Calculated properties

When CaPdTeO6 (P-31c) (calculated at 600 K) is calculated with r²SCAN, the median vg of heat-carrying phonons along the direction of lowest κ is 1.6 km s⁻¹ and the median τph (heat carriers, lowest-κ direction) is 6.8 ps.